Calculations on the AlFe5Si4 (105) surface (P4/mmm) (no spin) with r²SCAN yield an E_surf of 2.3 J m-2.